Calculated properties

At the DFT (LDA) level, a free-standing 2D crystal of Sn4Ge4Se5Te3 in Pm (2 layers thick) (remark: doubtful) shows an ionization energy of 4.4 eV.
According to HSEsol, a free-standing 2D crystal of LaH2I in R-3m (2 layers thick) has an ionization energy of 6.4 eV.
At the DFT-r2SCAN level, a free-standing 2D crystal of TiSnSe4 in P2/c (number of layers: 1) shows an ionization energy of 6.1 eV.
At the TASK level, the (10-11) facet of hexagonal diamond Si in P63/mmc (10.3 Å film with H-terminated surfaces) shows an ionization energy of 4.7 eV.